native oxide of tungsten, modeled as amorphous WO₃ with 4.1 OH per nm², inhibitor layer of bis(dimethylamino)dimethylsilane (bound by SiMe2(NMe2)2 + 2 H* → SiC4H13N* + C2H7N), 1.46 nm² periodic slab model; optB88-vdW//r2SCAN+rVV10 (remark: r2SCAN+rVV10 missed its lab check on layers' densities and losses; one patch of a glass that a learned potential made; the first product reacted further); saturation coverage (until sites run out or further molecules gain over 1.1 eV less than the first) 2.0 molecules per nm²
β-Si3N4(0001) with 6.0 NH2 and 6.0 NH per nm², band of the symmetric N-H stretch of hydrogen-bonded NH2 bonded to Si (one mode per cell) at the reacting site after the step N-H* + MoF6 → N-MoF5* + HF, 1.5 nm² cell; r2SCAN+rVV10 (remark: such values missed their lab check in r2SCAN+rVV10; the product may have lower forms); harmonic wavenumber 3487 cm-1; harmonic wavenumber with D in place of H 2522 cm-1
the gas-phase ion-pair formation e⁻ + AlCl2(NiPr2) → AlCl(NiPr2)⁺ + Cl⁻ + e⁻; PBE0-D3(BJ)//ωB97X-D3(BJ) (remark: not checked against measurements); thermochemical threshold energy at 0 K 7.67 eV
non-crystalline InGaZnO₄, O atom (bonded to 2 In and 1 Zn at 1.85 to 2.09 Å), quenched structure 7, no defects; HSE06 on r2SCAN geometries (remark: such values missed their lab check; a learned potential made the glass); quadrupole coupling C_Q of ¹⁷O 3.79 MHz
KTaO₃ in its perovskite form, biaxially strained (001) film, ε = -2%, space group P4mm, pseudo-cubic frame with a ≤ b; DFT (PBEsol) (remark: not checked against measurements; the cell is polar, so this may be a frozen ferroelectric's response; the soft mode is very sensitive to the pseudopotentials); ionic polarization from formal charges 19.5 μC/cm²
atomic fluorine adsorbed as a layer on Ir(111), periodic surface cell of 1.03 square nanometres; optB88-vdW//rev-vdW-DF2; mean formation energy per adsorbate (1.0 per nm², against F2(g)) -2.50 eV; mean formation energy per adsorbate (3.9 per nm², against F2(g)) -2.49 eV; mean formation energy per adsorbate (5.8 per nm², against F2(g)) -2.47 eV; mean formation energy per adsorbate (7.8 per nm², against F2(g)) -2.47 eV; mean formation energy per adsorbate (9.7 per nm², against F2(g)) -2.45 eV; mean formation energy per adsorbate (11.6 per nm², against F2(g)) -2.44 eV
Si (Fd-3m), recoiling Si atom, bonded to 4 Si, 144-atom cell at 0 K, kicked about 3° off [311], 32° from pointing at a bonded neighbour, on a line that passes 1.2 Å from the Si atom 2.0 Å ahead; r2SCAN molecular dynamics; farthest excursion of the struck atom (after a recoil of 6.91 eV) 1.12 Å; farthest excursion of the struck atom (after a recoil of 9.95 eV) 1.67 Å; farthest excursion of the struck atom (after a recoil of 10.9 eV) 2.04 Å; farthest excursion of the struck atom (after a recoil of 11.9 eV) 2.65 Å; farthest excursion of the struck atom (after a recoil of 14.3 eV) 3.15 Å; farthest excursion of the struck atom (after a recoil of 17.2 eV) 3.49 Å
one Co atom on free-standing pristine graphene; rev-vdW-DF2 on r2SCAN+rVV10 geometries (remark: the same calculation in r2SCAN+rVV10 missed its lab check); binding energy (at its deepest site, against the free atom, positive if bound) 0.78 eV; energy relative to the free atom (at the transition state for passing through) 6.21 eV
α-quartz SiO2 (P3221), Ag on Si's site; HSE06 hybrid DFT; distance from the Ag atom to its nearest neighbour, O (charge +2) 2.00 Å; displacement of the Ag atom from the lattice site (charge +2) 1.80 Å; distance from the Ag atom to its nearest neighbour, O (charge 0) 1.89 Å; displacement of the Ag atom from the lattice site (charge 0) 0.58 Å; distance from the Ag atom to its nearest neighbour, O (charge -1) 1.89 Å; displacement of the Ag atom from the lattice site (charge -1) 0.63 Å
bcc W Σ3(111)[11̄0] STGB (interstitial C at the boundary), 30-site bicrystal (narrowest width 4.5 Å, GBs 14 Å apart) with one C per 0.17 nm² of GB, stretched normal to the GB plane at 0 K with the lateral cell vectors frozen; r2SCAN meta-GGA (remark: a rearranged structure's, as it gave way in part first, so it may depend much on the loading steps); mean lateral stress (at the highest normal stress, tension positive) 27.4 GPa; shear stress on the boundary plane (at the highest normal stress) 0.0 GPa
amorphous multicomponent oxide with In, Ga and Zn cations in a mole ratio of 5:1:6, O atom (bonded to 2 In, 1 Ga and 1 Zn; 2.85 Å from the defect) at interstitial H (charge -1; as H on metal; nearest metals Zn at 1.7 Å, In at 2.0 Å, In at 2.6 Å, Zn at 3.0 Å and Ga at 3.1 Å); r2SCAN meta-GGA (remark: not checked against measurements; a learned potential made the glass; usually not the lowest form at this charge; without the cell's charged background, about 0.2 eV higher per unit of positive charge; with the core hole its sign may differ); initial-state O 1s binding-energy shift (relative to its element's mean in the defect-free film) 0.79 eV; initial-state O 1s binding-energy shift (relative to the same atom without the defect) 0.17 eV
process ReH₄(g) + e⁻ → ReH₃(g) + H⁺(g) + 2e⁻; ωB97M-V//ωB97X-D3(BJ) (remark: not checked against measurements; a ground state's spin is unsure); thermochemical threshold energy at 0 K 16.29 eV
NbP (niobium phosphide) (I4₁md), freestanding [100]-oriented nanowire, 0.49 nm in diameter,, 4-atom Nb₂P₂ repeat unit; r2SCAN meta-GGA; density of states at the Fermi level (broadened, with the Fermi level inside its gap) 0.0110 states/(eV atom)
gaseous RhCp(C2H4)(CO), name: carbonyl(cyclopentadienyl)(ethylene)rhodium; ωB97M-V without VV10//ωB97X-D3(BJ); dipole moment 1.73 D
H₂O adsorbed on the Ru(101̄5) surface; detailed balance with unit sticking on optB88-vdW//rev-vdW-DF2 (remark: the same calculation in rev-vdW-DF2 missed its lab check on binding energies); log10 of the desorption rate constant in s⁻¹ (200 °C) 6.7; log10 of the desorption rate constant in s⁻¹ (300 °C) 8.1; log10 of the desorption rate constant in s⁻¹ (400 °C) 9.0
TiN(111), with a full layer of O in the places of the next N, and H on one O in three versus methylated amorphous SiO2 (a model of SiOCH), with 2.8 Si-CH3 and 1.4 OH per nm², initial uptake of bis(ethylcyclopentadienyl)ruthenium after the inhibitor butylphosphonic acid (100 Pa; a layer with a one-molecule gap in each cell wherever it stays, which leaves SiOCH with none), P_prec = 10 Pa; transition-state theory on optB88-vdW//r2SCAN+rVV10 (no better than guessing on published processes) (remark: r2SCAN+rVV10 missed its lab check on sticking probabilities; first steps on ideal surfaces, not a film's selectivity; one patch of a glass that a learned potential made; the slab may have a lower form; this approach missed its lab check on selectivity; uptake on SiOCH may be too high; uptake on oxidised TiN is rough); log10 of the uptake rate on oxidised TiN over that on SiOCH (250 °C) 3.9; log10 of the uptake rate on oxidised TiN over that on SiOCH (350 °C) 2.5